Q: What does RPBE give for an ordered alloy with Sn substituting for 1 of 8 Al atoms in AlN (aluminum nitride) [P63mc, hexagonal] (wurtzite, charge-neutral Al7SnN8 supercell, space group P3m1, (10-10)[-12-10] shear, other stress components relaxed)?
A: The shear component of the Cauchy stress at an imposed shear strain of 21% is 15.3 GPa, the shear component of the Cauchy stress at an imposed shear strain of 24.5% is 15.9 GPa, the shear component of the Cauchy stress at an imposed shear strain of 26.2% is 15.9 GPa and the shear component of the Cauchy stress at an imposed shear strain of 28% is 15.3 GPa.